Calculated properties

## interstitial C near the interface of nitrided SiO2 on 4H-SiC(11-20), 0.9 Å into the amorphous SiO2 from interface 2, bonded to 1 N at charge +2, bonded to 1 H + 1 O + 2 Si at charge -2
TASK results
remark: one site in one model; the same calculation in HSE06 missed its lab check
transition level above valence band of 4H-SiC (+1/0): 0.01 eV